r2SCAN+rVV10 run on GaCdSbS (R3m) finished: average volume per atom = 26.8 Å³ per atom
r2SCAN meta-GGA run on YKSi (P4/nmm) finished: average volume per atom = 34.5 Å³ per atom
r2SCAN meta-GGA run on ScN6 (P63/m) finished: mass density = 2.10 g/cm3, ΔE vs. competing phases = 508 meV atom⁻¹, E_coh = 4.81 eV/atom, DOS at EF = 0.49 per eV per atom
r2SCAN+D4 run on HgAs2 (P-3m1) finished: electron density-of-states effective mass = 1.07 m0, closest approach in energy of the next band to the lowest conduction band in the vicinity of the CBM = 1.05 eV, minimum directional electron effective mass = 0.19 m0, maximum directional electron effective mass = 0.25 m0, interband spacing to the next-higher band at the electron band edge = 1.26 eV, valence-band DOS effective mass = 1.16 m0
r2SCAN with the coupling to phonons run on LiTiNbN3 (Imm2) finished: r2SCAN Sommerfeld coefficient = 5.66 mJ/(mol K²)
DFT (PBE) run on KCu2S2 (C2/m) finished: E_form = -0.55 eV/atom
DFT (PBEsol) run on CuLa3Cl3 (Pm-3m) finished: ρ(300 K) = 122.5 μΩ·cm
DFT (PBEsol) run on D022 Al3Ti finished: electrical resistivity due to phonon scattering at 300 K along the least resistive direction = 9.69 μΩ·cm, ρ_max/ρ_min over crystal directions = 1.08, 300 K nanowire resistivity for a square cross section 8 nm on a side = 27.4 μΩ·cm, weight resistivity due to phonon scattering (T = 300 K) = 34.0 μΩ cm g/cm³
r2SCAN meta-GGA run on ZnSi2O5 (Cmme) finished: average volume per atom = 14.7 Å³ per atom
r2SCAN meta-GGA run on MgP2O6 (C2) finished: magnetic moment = 0.00 μB/atom
GW (G0W0@r2SCAN) run on ordered Ge0.8Si0.2 (I41/a), start: r²SCAN finished: calculated band gap = 1.13 eV; vs measured: Ge0.8Si0.2 (alloy, Fd-3m): band gap 0.86 eV (single crystal)
a learned potential, at 300 K with vibrations, on a structure that the potential relaxed and DFT didn't run on SnPdLi (Cmcm) finished: finite-temperature volume V at 300 K (MLIP, vibrations included) = 16.85 Å³ per atom
HSE06 hybrid DFT run on CdAgTlSe2 (P3m1) finished: calculated band gap = 0.94 eV
r2SCAN meta-GGA run on K2(HTeO3)2·H2O (P21) finished: average volume per atom = 15.3 Å³ per atom
HSE06 hybrid DFT run on CrBaS2 (P4/nmm) finished: calculated band gap = 1.14 eV
phonons alone in r2SCAN, at 300 K run on Al4ZnCdZr2 (P4/mmm) finished: electronic mean free path ℓ at T = 300 K calculated with r²SCAN = 23.0 nm
Boltzmann equation in r2SCAN+rVV10 run on MgGeN2 (I-42d), temperature: 300 finished: isotropically averaged lattice contribution to the thermal conductivity at 300 K (vdW-corrected r2SCAN) = 68.7 W/(m K), lattice thermal conductivity along the least conductive direction at 300 K (BTE, r2SCAN) = 66.83 W/(m K), κL anisotropy (max/min) at 300 K from the r²SCAN phonon BTE = 1.09, mean ratio of phonon line width to phonon frequency at 300 K (DFT-BTE, r2SCAN) = 0.4 %, fractional contribution of intermode tunnelling to κph at T = 300 K from the phonon Boltzmann equation in r2SCAN = 1 %
r2SCAN meta-GGA run on IrCaRbH6 (P3m1) finished: ε(0) = 7.0
r2SCAN meta-GGA run on TaTlO2I2 (P4/mmm) finished: ion-clamped dielectric constant = 6.86
r2SCAN+rVV10, from the optical spectrum run on PbCa2 (P63/mmc) finished: free-carrier plasma energy = 1.53 eV
r2SCAN+rVV10 run on Zr2InNS2 (R-3m) finished: magnetic moment = 0.00 μB/atom
r2SCAN meta-GGA run on Ba2IO6H3 (P31m) finished: ion-clamped dielectric constant = 3.36
r2SCAN meta-GGA run on LiAgAu2 (P4/mmm) finished: calculated band gap = 0.00 eV
r2SCAN meta-GGA run on TaPaC2 (R-3m) finished: average volume per atom = 13.4 Å³ per atom
optB86b-vdW run on CuNH2 (Cmcm) finished: E_form = -0.09 eV/atom
PBEsol with the coupling to phonons run on PdTeSe (P213) finished: electronic heat capacity coefficient γel = 5.88 mJ/(mol K²)
r2SCAN meta-GGA run on NiLaAsO (P4/nmm) finished: intermediate-to-minimum plasma frequency ratio = 12.9
r2SCAN+rVV10 run on PI3 (R-3) finished: magnetic moment = 0.00 μB/atom
r2SCAN+rVV10 run on CsRh2As2 (I4/mmm) finished: calculated band gap = 0.00 eV
a learned potential, harmonic, on a structure that the potential relaxed and DFT didn't run on PtRb2CsF7 (P4/mbm), element: Rb finished: lowest Γ-point optical phonon frequency from a machine-learned potential (negative if imaginary) = 44 cm-1, ω_max(Γ) (MLIP, no LO-TO splitting) = 621 cm-1, lowest vibrational wavenumber among modes that double the unit cell (machine-learned force field, negative when imaginary) = -15 cm-1, frequency of the most unstable phonon mode with a machine-learned interatomic potential (negative, or 0 if all modes are stable) = -15 cm-1, highest phonon frequency from a machine-learned interatomic potential = 629 cm-1
DFT (PBE) run on FeTc4VGe2 (P4/mmm) finished: E_form = -0.18 eV/atom
DFT (PBEsol) run on InLaSb2 (Cmcm) finished: electrical resistivity due to phonon scattering at 300 K along the least resistive direction = 15.63 μΩ·cm, ρ_max/ρ_min over crystal directions = 23.08, Ziman resistivity ρe-ph at T = 77 K = 6.25 μΩ·cm, phonon-limited temperature coefficient of resistivity α (300 K) = 0.34 % per K, Drude relaxation time at 300 K = 9.9 fs, Drude plasma frequency ωp from PBEsol = 4.07 eV